First-principles data

## intermetallic Cr$_{3}$MnGaIn (#99)
PBE results
calculated energy band gap: 0.00 eV

## CdHgBr4 (P-4m2)
PBE+D3(BJ) results
lattice parameter a: 4.174 Å
lattice constant c: 11.40 Å
density: 5.289 g/cm³
avg. NN distance r$_{NN}$: 2.649 Å
minimum distance from Cd to its nearest neighbors: 2.632 Å
maximum distance from Cd to its first-shell neighbors: 2.632 Å